DFT results

Ta3Nb3Ga2 (space group #25) was studied in DFT-PBE (remark: doubtful: it includes the strain energy of another functional's geometry), where its formation energy equals -0.11 eV per atom. Within PET-OMat-S (machine-learned potential), Cs4HfZrI12 (space group #166) is found to have a formation energy of -1.41 eV per atom. Within SevenNet-0 (machine-learned potential), W3Mo2Si10 (space group #12) is found to have a formation energy of -0.48 eV per atom. Within DFT (LDA), AlCo6P4 (space group P-6m2) (remark: doubtful: it includes the strain energy of another functional's geometry) is found to have a formation energy of -0.70 eV per atom. Within r2SCAN+SOC, Ba10InAl10Sb (space group #25) (remark: doubtful: it includes the strain energy of another functional's geometry) is found to have a formation energy of -0.45 eV per atom. ZrCuAl4 (space group #67) was studied in PET-MAD-S 1.6 (machine-learned potential), where its formation energy equals -0.06 eV per atom. K2Hg3Ge2S8 (space group C2) was studied in PET-OMat-S (machine-learned potential), where its formation energy equals -0.54 eV per atom. Within MACE-MPA-0 (machine-learned potential), Bi4O4SeTe (space group #12) is found to have a formation energy of -1.06 eV per atom.